First-principles data

Q: What does r2SCAN+rVV10 give for the reaction Ca-O + NH3 → Ca-NH2 + H-O of one molecule with one Ca-O bond in amorphous CaMgSi2O6 (at one 2.36 Å bond picked as typical, with the attacked Ca bonded to 6 O, and the leaving O to 1 Si, 1 Mg and 1 Ca at angles of 104° and 129° to the bond, in the product) (remark: a learned potential made the glass; other bonds change too; the attacked bond doesn't fully break)?
A: The q<sub>Bader</sub>(attacked Ca) is 1.63 e, the leaving O Bader charge is -1.53 e, the Bader effective charge of the N atom originating from the molecule is -1.59 e and the net Bader charge on the transferring H is 0.67 e.